First-principles data

- gaseous Co(CF3)(CO)4⁺, doublet, cation of: tetracarbonyl(trifluoromethyl)cobalt: ωB97X-D3(BJ) shortest Co–C bond length (central atom to ligand) 1.940 Å, center-to-ligand d$_{max}$(Co–C) 1.994 Å, smallest ∠(C–Co–C) 86 degrees, largest ∠C–Co–C 175 degrees
- gaseous CoCp(vtms), name: (cyclopentadienyl)(vinyltrimethylsilane)cobalt: ωB97X-D3(BJ) shortest Co–C bond length (central atom to ligand) 1.996 Å, center-to-ligand d$_{max}$(Co–C) 2.316 Å, Cp-Co-vtms angle 153 degrees